{"formula": "low-density a-InGaZnO₄ (ρ = 4.75 g/cm³)", "case": "O atom (bonded to 2 In, 1 Ga and 1 Zn; 3.37 Å from the defect) at an O vacancy holding one H (charge +1; as H on metal; the missing O was bonded to 2 In and 1 Ga; nearest metals Ga at 1.9 Å, In at 2.4 Å, In at 2.9 Å, Zn at 3.3 Å and Zn at 4.0 Å)", "xc": "LAK on r2SCAN geometries", "remark": "such values missed their lab check; a learned potential made the glass; the sign means little, as η is near 1", "¹⁷O quadrupole coupling constant (C_Q) [MHz]": 0.70}